Simulation summary

Q: What does transition-state theory on rev-vdW-DF2//r2SCAN+rVV10 (no better than guessing on published processes) give for the initial uptake of bis(ethylcyclopentadienyl)ruthenium after the inhibitor aniline (100 Pa; a layer with a one-molecule gap in each cell wherever it stays) on pristine Co(0001) against a methylated amorphous SiO2 model of SiOCH bearing 2.8 Si-CH3 and 1.4 OH groups per nm² (precursor supplied at 10 Pa) (remark: this method missed its lab check on sticking probabilities; first steps on ideal surfaces, not a film's selectivity; one patch of a glass that a learned potential made; the limits are for a further step that takes 1 s or no time; the slab may have a lower form; this approach missed its lab check on selectivity; uptake on Co(0001) may be too high; uptake on SiOCH is rough)?
A: The lower limit of log_10[R_uptake(Co(0001))/R_uptake(SiOCH)] at 150 °C is 19.1 and the log10(uptake rate on Co(0001) / uptake rate on SiOCH) at 150 °C, upper limit is 22.0.